Computed values

| formula | case | theory | remark | spectral width of the emission at T = 0 K (e⁻ capture, initial q = +1) [eV] | full width at half maximum of the emission band at 0 K for hole capture at charge 0 [eV] |
|---|---|---|---|---|---|
| β-trisilicon tetranitride | pair made of a nitrogen vacancy and a germanium-on-silicon substitution, N site with Si coordination number 3 and average bond distance 1.74 Å, supercell moment 0 μB for charge +1, 1 μB for charge 0, metastable atomic arrangement for charge 0 | DFT-HSE06 | such values missed their lab check | 0.52 | 0.52 |